## orthorhombic ordered Ba₀.₂₅Sr₀.₇₅O (Cmmm)
vdW-DF2 results
calculated E_gap: 3.0 eV

## monoclinic HfBaAsPO₈ (Cm), +2.4% biaxial strain in (100), no Poisson relaxation
AM05 results
calculated E_gap: 4.3 eV

## triclinic Hg₂CdZn₂Se₂Te₃ (P1), P1-ordered, unlike-pair fraction 59%
r2SCAN0 results
calculated E_gap: 1.8 eV

## triclinic PdO₂F₂ (P1̄)
rev-vdW-DF2 results
calculated E_gap: 0.9 eV

## AsCl3 (R-3), at 2 GPa
HSE06+D3 results
calculated E_gap: 4.6 eV

## cubic FeMnRb₂C₆N₆ (Fm3̄m), ε = +1% along [111], all other strain components zero
HSE06 results
remark: doubtful
calculated E_gap: 2.4 eV

## tetragonal Cu-Zn-Pb compound Cu₅Zn₄Pb (P4/mmm)
HSE06 results
calculated E_gap: 0.0 eV

## tetragonal bismuth tantalum oxide BiTaO₄ (I4₁/amd)
mBJ results
calculated E_gap: 4.0 eV
observed: BiTaO4 (phase not stated): band gap 2.7 eV